Simulation summary

Ga5Al3P4As4 (R3m), +1% biaxial strain in the (10-10) plane by DFT (PBEsol) → mh* (harmonic average over directions) 0.193 m_0, energy difference ΔE with respect to the unstrained lattice 1.990 meV per atom, mean in-plane stress (negative in compression) 1.551 GPa